Simulation summary

CTe$_{2}$ (space group Pa-3); rev-vdW-DF2; cell volume per atom 34.6 Å3/atom